Calculations on aniline adsorbed on bare TiN(100) (coverage 0.86 per nm², intact) with vdW-DF2 yield a shortest bond length between an N atom of the adsorbate and an Ti atom of the surface of 2.44 Å.
With r2SCAN+rVV10, we obtain for SiH(NMe2)3 adsorbed on hydroxylated anatase TiO2(001), with 4.7 terminal OH per nm² (undissociated, 0.78 molecules/nm²) (remark: the real surface's reconstruction is left out; at best metastable, as a reacted form is lower in r2SCAN+rVV10) a shortest bond length between an N atom of the adsorbate and an Ti atom of the surface of 2.47 Å, a shortest donor-H-to-acceptor distance in O-H···N hydrogen bonds from the surface of 1.80 Å, a largest change in Si-N bond length on adsorption of 0.089 Å, a largest change in C-N bond length on adsorption of 0.041 Å and a largest change in Si-H bond length on adsorption of -0.021 Å.